Relaxed structures from a DFT study of anatase TiO2 with 3 B for Ti and 1 interstitial B in 16 formula units; lowest arrangement found, stress-free

They can include metastable forms, forms that only their symmetry keeps from distorting, and reference structures, such as a clean host or a free molecule. Many lattices were held, and may come from another functional. Learned potentials proposed many of the starting structures, and made any amorphous part.

A crystal, started in the anatase structure (4 B, 32 O and 13 Ti atoms), loosely relaxed in PBEsol with the lattice free:
49
Lattice="7.6095 -0.0212 -0.0728 -0.0212 7.6198 0.0011 -0.0909 0.0014 9.2622" pbc="T T T"
O 1.739 3.436 0.246
O 7.522 1.97 0.275
O 3.889 1.932 0.374
O 3.703 5.723 0.377
O 0.022 5.806 0.38
B 1.82 3.356 1.748
O 7.418 0.048 1.913
O 3.175 3.892 2.006
O 3.928 7.608 1.988
Ti 7.466 5.605 2.095
Ti 3.863 1.782 2.245
Ti 7.455 1.823 2.312
O 1.881 1.989 2.335
O 0.567 3.87 2.263
O 5.682 5.411 2.546
Ti 3.708 5.732 2.47
O 5.666 2.213 2.634
O 1.817 6.153 2.833
B 1.248 6.574 4.036
O 3.775 1.898 4.218
O -0.008 6.021 4.199
O 0.006 1.862 4.259
O 3.956 5.722 4.261
Ti 5.735 5.659 4.634
Ti 5.639 1.93 4.695
Ti 1.91 2.031 4.843
O 1.775 7.52 4.852
O 5.675 0.022 4.985
O 5.886 3.798 5.03
O 2.009 3.828 5.194
B 2.293 4.469 6.368
O 1.995 1.669 6.533
O 5.567 1.929 6.602
O 5.806 5.666 6.585
O 1.699 5.645 6.701
Ti 1.761 7.447 6.877
Ti 5.603 7.566 6.915
Ti 6.038 3.767 7.064
O 7.529 0.034 7.243
O 3.236 3.981 7.274
O 3.716 7.442 7.281
O 0.123 3.419 7.67
O 5.389 3.853 8.735
O 5.625 -0.01 8.854
O 1.831 0.08 8.899
B 0.507 2.946 8.89
Ti 3.618 3.925 9.048
Ti 3.711 7.606 9.18
Ti -0.069 7.584 9.251

A crystal, started in the anatase structure (4 B, 32 O and 13 Ti atoms), loosely relaxed in PBEsol with the lattice free:
49
Lattice="7.5191 -0.0219 0.0295 -0.0217 7.5625 -0.1558 0.0367 -0.1943 9.5432" pbc="T T T"
Ti 7.478 7.5 -0.124
Ti 3.776 0.17 0.079
O 3.771 1.938 0.082
Ti 3.815 3.787 0.089
O 0.009 1.873 0.334
O 7.487 5.645 0.283
O 3.771 5.781 0.36
O 0.199 3.803 1.779
O 3.818 3.886 1.909
O 0.029 -0.005 1.983
O 3.708 0.205 2.078
Ti 0.189 1.924 2.249
Ti 0.002 5.652 2.216
Ti 3.778 5.674 2.248
O 1.983 1.761 2.597
O 1.877 5.748 2.725
O 5.661 5.734 2.687
B 3.223 1.265 2.848
O 6.042 2.145 2.995
O 3.912 1.789 3.94
B 5.133 2.421 3.955
O 7.506 5.057 4.167
O 3.751 5.585 4.314
Ti 1.82 5.325 4.607
O 0.351 1.604 4.716
Ti 5.641 5.339 4.651
O 5.406 3.406 4.939
B 0.104 0.254 5.015
O 6.347 7.288 4.986
O 1.835 3.462 5.133
O 1.264 7.127 5.07
B 1.386 2.201 5.406
O 5.642 5.423 6.502
O 1.891 1.692 6.588
O 2.036 5.465 6.611
O 5.715 1.615 6.912
Ti 5.702 3.402 7.038
Ti 5.697 7.367 7.035
Ti 1.969 7.329 7.057
Ti 2.069 3.697 7.227
O 3.792 7.369 7.337
O 0.062 3.584 7.433
O 3.847 3.584 7.446
O 0.043 7.307 7.443
O 1.918 7.359 8.948
O 5.693 3.613 9.037
O 5.658 7.322 8.975
O 1.954 3.669 9.08
Ti 7.527 3.551 9.428

A crystal, started in the anatase structure (4 B, 32 O and 13 Ti atoms), loosely relaxed in PBEsol with the lattice free:
49
Lattice="7.5772 0.0115 -0.1247 0.0114 7.5394 0.1024 -0.1554 0.1278 9.4102" pbc="T T T"
Ti 3.739 0.066 -0.027
Ti 3.685 3.76 0
O 3.807 1.926 0.381
O 0.006 2.069 0.351
O 3.875 5.682 0.427
O 7.312 5.744 0.418
B 6.758 6.995 0.539
O 7.169 7.52 1.766
Ti 7.501 1.925 2.027
O 3.601 3.766 1.995
O 3.883 7.563 2.03
O 0.12 3.821 2.051
Ti 3.782 5.664 2.35
Ti 3.786 1.901 2.46
O 5.709 2.059 2.619
Ti -0.001 5.606 2.565
O 1.788 1.492 2.847
O 5.638 5.532 2.783
O 1.85 5.783 2.825
B 1.285 1.151 4.118
O 0.058 1.751 4.277
O 3.941 1.968 4.278
O 3.768 5.879 4.328
O -0.001 5.756 4.477
Ti 5.73 2.035 4.622
Ti 5.626 5.787 4.724
Ti 1.958 5.72 4.814
O 5.699 0.119 5.038
O 1.802 0.228 4.987
O 5.749 3.894 5.074
O 2.16 3.972 5.308
B 2.471 3.298 6.459
O 5.235 5.781 6.636
O 5.835 2.004 6.664
O 1.739 2.209 6.843
O 1.762 5.931 6.799
Ti 5.597 0.172 6.968
Ti 5.464 3.954 7.049
Ti 1.863 0.421 7.101
B 0.447 5.819 7.224
O 3.555 3.666 7.274
O -0.103 7.086 7.327
O 3.729 0.303 7.359
O 7.411 4.628 7.378
O 1.841 0.209 8.92
O 5.482 3.901 8.883
O 5.67 7.64 9.095
O 1.739 4.08 9.218
Ti -0.043 3.98 9.433

A crystal, started in the anatase structure (4 B, 32 O and 13 Ti atoms), loosely relaxed in PBEsol with the lattice free:
49
Lattice="7.6263 -0.0205 -0.0701 -0.0205 7.6677 0.0295 -0.0876 0.0367 9.2917" pbc="T T T"
Ti 7.549 3.968 -0.033
O 0.002 1.958 0.341
O 3.603 2.09 0.331
O 7.388 5.819 0.275
O 4.086 5.707 0.713
B 3.475 6.972 0.68
O 7.516 0.039 1.809
O 3.68 0.076 1.753
O 7.587 3.85 1.881
B 4.574 5.074 1.906
O 3.987 3.852 1.98
Ti 3.752 1.862 2.133
Ti 0.014 1.942 2.218
Ti -0.005 5.86 2.391
O 5.585 5.581 2.622
O 5.674 1.939 2.653
O 1.908 2.017 2.703
O 1.759 5.774 2.679
O 7.462 6.017 4.21
O -0.007 1.632 4.283
O 3.77 1.862 4.542
Ti 5.824 1.973 4.54
O 3.765 5.417 4.472
Ti 2.067 5.736 4.505
Ti 1.782 2.055 4.701
Ti 5.635 5.803 4.669
O 5.057 7.65 4.668
O 5.823 3.754 4.923
O 1.643 3.852 4.972
O 2.431 7.654 4.982
B 3.831 0.499 5.149
O 5.658 5.669 6.511
O 5.762 1.849 6.575
O 1.772 1.943 6.573
O 1.842 5.773 6.58
O 3.926 0.43 6.656
Ti 5.611 3.927 6.899
Ti 1.723 3.846 6.97
Ti 2.014 7.509 7.178
B 5.074 0.897 7.283
O 3.688 3.79 7.264
O 7.518 3.84 7.289
O 0.311 0.077 7.63
O 5.428 0.404 8.505
O 5.595 3.856 8.864
O 1.786 4.103 8.916
O 2.615 7.291 8.89
Ti 7.111 0.099 9.125
Ti 3.647 3.835 9.18

A crystal, started in the anatase structure (4 B, 32 O and 13 Ti atoms), relaxed in PBEsol with the lattice free:
49
Lattice="7.6399 -0.0586 -0.1084 -0.0585 7.6021 0.0698 -0.1347 0.0867 9.3258" pbc="T T T"
Ti 3.872 7.543 0.049
O 3.71 1.863 0.295
O 3.846 5.67 0.346
O 0.07 1.954 0.375
O 1.661 3.688 0.436
O 7.438 5.772 0.374
B 1.421 3.785 1.932
O 4.028 3.769 1.851
O 0.235 0.066 2.014
O 3.627 7.539 1.994
Ti 3.78 1.978 2.188
O -0.017 3.791 2.195
Ti 7.495 5.698 2.195
Ti 7.459 1.801 2.321
O 1.882 5.088 2.373
Ti 3.718 5.662 2.398
O 5.667 1.769 2.611
O 1.889 2.508 2.584
O 5.719 5.685 2.662
O 3.746 1.849 4.207
O 3.851 5.649 4.244
O -0.021 1.899 4.301
O 0.029 5.907 4.334
Ti 5.601 5.644 4.645
Ti 5.625 1.87 4.66
Ti 1.901 2.033 4.79
O 5.801 3.75 4.997
O 1.648 7.602 4.986
B 1.023 6.404 5.088
O 5.619 7.565 5.066
O 1.947 3.789 5.233
O 1.46 5.78 6.308
B 2.099 4.522 6.369
O 2.026 1.76 6.6
O 5.657 1.867 6.561
O 5.82 5.619 6.619
Ti 1.917 0.059 7.033
Ti 6.116 3.719 7.015
Ti 5.633 7.51 7.007
O -0.065 0.072 7.375
O 2.853 4.225 7.447
O 3.71 7.397 7.373
O 0.146 3.523 7.806
O 5.242 3.727 8.54
O 5.644 0.149 8.895
O 1.791 7.618 9.003
B 0.513 3.111 9.059
Ti 3.551 3.949 9.143
Ti -0.092 7.646 9.379

A crystal, started in the anatase structure (4 B, 32 O and 13 Ti atoms), relaxed in r2SCAN+rVV10 with the lattice free:
49
Lattice="7.6336 -0.0593 -0.1049 -0.0592 7.6006 0.0682 -0.131 0.0851 9.2864" pbc="T T T"
Ti 3.862 7.538 0.056
O 3.697 1.863 0.287
O 0.084 1.954 0.354
O 1.661 3.692 0.424
O 3.844 5.668 0.352
O 7.424 5.762 0.362
B 1.412 3.788 1.919
O 4.028 3.766 1.855
O 0.242 0.061 2.005
O 3.598 7.537 1.998
Ti 3.771 1.975 2.183
O -0.026 3.788 2.178
Ti 7.479 5.689 2.185
Ti 7.453 1.796 2.305
O 1.868 5.085 2.365
Ti 3.703 5.656 2.401
O 5.661 1.751 2.594
O 1.878 2.508 2.567
O 5.704 5.705 2.657
O 3.74 1.854 4.196
O 3.836 5.637 4.25
O -0.026 1.898 4.286
O 0.03 5.896 4.322
Ti 5.616 1.873 4.645
Ti 5.592 5.641 4.638
Ti 1.892 2.04 4.775
O 5.806 3.751 4.979
O 1.646 7.589 4.953
O 5.615 7.566 5.047
B 1.027 6.394 5.059
O 1.943 3.797 5.196
B 2.126 4.526 6.325
O 1.467 5.773 6.28
O 5.631 1.874 6.548
O 2.033 1.761 6.58
O 5.813 5.617 6.61
Ti 1.922 0.052 6.993
Ti 6.112 3.724 7.007
Ti 5.627 7.517 6.983
O -0.063 0.08 7.335
O 3.71 7.386 7.338
O 2.907 4.231 7.379
O 0.164 3.525 7.756
O 5.277 3.725 8.559
O 5.641 0.154 8.873
B 0.528 3.11 9.005
O 1.792 7.596 8.961
Ti 3.568 3.947 9.097
Ti -0.089 7.637 9.335

A crystal, started in the anatase structure (4 B, 32 O and 13 Ti atoms), relaxed in LDA with the lattice free:
49
Lattice="7.5678 -0.0559 -0.0998 -0.0557 7.5369 0.0682 -0.1244 0.0849 9.2217" pbc="T T T"
Ti 3.836 7.482 0.053
O 3.673 1.852 0.287
O 0.083 1.934 0.36
O 1.655 3.661 0.431
O 3.813 5.627 0.353
O 7.363 5.708 0.364
O 3.98 3.739 1.845
B 1.405 3.752 1.91
O 0.242 0.054 1.99
O 3.583 7.484 1.987
Ti 3.741 1.947 2.176
O -0.027 3.751 2.162
Ti 7.423 5.64 2.176
Ti 7.393 1.78 2.288
O 1.851 5.046 2.357
Ti 3.679 5.613 2.385
O 5.612 1.75 2.579
O 1.863 2.483 2.561
O 5.653 5.635 2.639
O 3.712 1.829 4.165
O 3.797 5.609 4.222
O -0.028 1.882 4.256
O 0.023 5.855 4.288
Ti 5.582 1.856 4.61
Ti 5.546 5.598 4.605
Ti 1.881 2.018 4.729
O 5.745 3.722 4.946
O 1.632 7.544 4.922
B 1.019 6.348 5.029
O 5.57 7.503 5.009
O 1.936 3.764 5.162
O 1.461 5.736 6.239
B 2.098 4.486 6.295
O 2.018 1.758 6.532
O 5.611 1.855 6.503
O 5.782 5.575 6.561
Ti 6.074 3.694 6.945
Ti 5.585 7.456 6.936
Ti 1.902 0.064 6.952
O -0.05 0.074 7.283
O 3.689 7.33 7.292
O 2.86 4.186 7.359
O 0.179 3.491 7.693
O 5.236 3.694 8.48
O 5.605 0.156 8.81
B 0.535 3.083 8.942
O 1.788 7.549 8.91
Ti 3.542 3.91 9.051
Ti -0.079 7.571 9.271
